Calculated properties

Formula, Space group, Functional, Calculated Kane energy of the transition across the least direct gap [eV]
chalcopyrite copper gallium ditelluride, -, r2SCAN+rVV10, 3.16
monoclinic Cs2Ag3I7, "Pm, no. 6", r2SCAN+rVV10, 0.00